formula; functional; transition-state Cu–C bond length for the bond being broken [Å]; modulus of the imaginary harmonic frequency of the transition structure on a rigid slab [cm^-1]; transition-state net Bader charge of the adsorbate [e]; E_ZPE(TS) − E_ZPE(IS) [eV]
the reaction Cu(C2H4)* → Cu* + C2H4* on Al-terminated θ-CuAl2(001); rev-vdW-DF2; 2.76; 38; -2.11; -0.05